Simulation summary

gaseous SeOCl2, name: dichlorooxoselenium; ωB97M-V//ωB97X-D3(BJ) (remark: not checked against measurements); vertical ionisation energy (VIE) 11.01 eV; AIE 10.73 eV; vertical EA 0.92 eV; anion vertical detachment energy 4.57 eV
gaseous Al(allyl)3, name: tris(allyl)aluminium; B2GP-PLYP-D3(BJ)//ωB97X-D3(BJ) (remark: not checked against measurements); vertical ionisation energy (VIE) 8.08 eV; adiabatic ionization potential with rearrangement of the cation 7.65 eV; AEA with rearrangement upon electron attachment 0.25 eV; VDE of the rearranged anion 1.26 eV
gaseous Ti(OEt), name: ethoxotitanium; PBE0-D3(BJ)//ωB97X-D3(BJ) (remark: not checked against measurements; a ground state's spin is unsure); vertical ionisation energy (VIE) 6.23 eV; AIE 6.03 eV; vertical EA 0.56 eV; AEA 0.61 eV
gaseous ZnH(iPr), name: hydrido(isopropyl)zinc; B2GP-PLYP-D3(BJ)//ωB97X-D3(BJ) (remark: not checked against measurements); vertical ionisation energy (VIE) 8.95 eV; AIE 8.31 eV
gaseous HfF(OH)2, name: fluorodihydroxohafnium; B2GP-PLYP-D3(BJ)//ωB97X-D3(BJ) (remark: not checked against measurements); vertical ionisation energy (VIE) 7.17 eV; AIE 6.91 eV; vertical EA 0.59 eV; AEA 0.69 eV; anion vertical detachment energy 1.19 eV
gaseous ZrH2, name: zirconium dihydride; r²SCAN-D4//ωB97X-D3(BJ) (remark: not checked against measurements); vertical ionisation energy (VIE) 7.21 eV; AIE 7.15 eV; vertical EA 0.59 eV; AEA 0.63 eV; anion vertical detachment energy 0.70 eV
gaseous RhF(CO)3, name: tricarbonylfluororhodium; CCSD(T)//ωB97X-D3(BJ) (remark: not checked against measurements); vertical ionisation energy (VIE) 9.33 eV; AIE 9.16 eV; vertical EA 0.82 eV; AEA 1.25 eV; anion vertical detachment energy 1.98 eV
gaseous In(Me-amd), name: (N,N'-dimethylacetamidinato)indium; CCSD(T)//ωB97X-D3(BJ) (remark: not checked against measurements); vertical ionisation energy (VIE) 7.39 eV; AIE 7.07 eV